DFT results

* Ta2Ru2IrCo3 (C2/m), under biaxial strain of +1.5% in the (001) plane: PBEsol average volume per atom 13 A^3/atom
* HfNbP2 (P-3m1), P-3m1 order with 10% unlike pairs: PBEsol average volume per atom 17 A^3/atom